Simulation summary

formula	space group	case	method	remark	isotropic part of the ¹³⁹La hyperfine tensor [MHz]	anisotropic ¹³⁹La hyperfine coupling constant b (A∥ = a + 2b) [MHz]
hexagonal lanthanum oxide	P-3m1	pair made of a La-site vacancy and a Hf-on-La substitution, charge +1, spin 1/2, about C1 symmetry, nucleus: La with 7 O at 2.26 to 2.81 Å, 3.35 Å from the atom with the most spin	PBEsol on HSE06 geometries	a lower, rearranged state exists; the isotropic part lacks core polarization	9.28	14.9